## HfTeHI (space group No. 160), isolated sheet, 2-layer
r2SCAN+D3(BJ) results
electron effective mass m*: 1.31 m_e

## ScBi2SbSe6, isolated sheet
LDA results
remark: doubtful
VBM depth below vacuum: 5.96 eV

## SrNiSn2Ge (space group No. 107), neutral strontium vacancy defect, pure-element reservoirs, 25-atom supercell
PBEsol results
formation enthalpy: 2.98 eV

## Y2C3N6 (space group No. 12), substitutional aluminum impurity at the carbon site (site 1 of 2), 1 in every 9 substituted
LDA results
remark: doubtful: it includes the strain energy of another functional's geometry
ΔE_sub: 1.23 eV

## TaMoN2 (space group P-3m1)
mBEEF results
remark: doubtful: it includes the strain energy of another functional's geometry
enthalpy of formation: -0.63 eV atom⁻¹

## In6P2As3Sb (space group No. 156), substitutional tin impurity at the phosphorus site (site 1 of 2), 1 in every 6 substituted
r2SCAN+SOC results
remark: doubtful
ΔE_sub: 0.68 eV

## CoRuPt2Ni6Al6 (space group Imm2)
MACE-MPA-0 (machine-learned potential) results
G_H: 53.76 GPa
Young's modulus (Voigt–Reuss–Hill average): 146.5 GPa
highest Γ-point phonon frequency of the simulation cell: 337.9 cm⁻¹
isotropic Poisson ratio (VRH): 0.362
polycrystalline longitudinal elastic wave velocity v_l: 5.321 km s⁻¹
speed of sound (shear waves, polycrystal): 2.472 km s⁻¹

## ordered Ge0.5Si0.5O2 (space group No. 65)
HSEsol results
theoretical band gap: 5.32 eV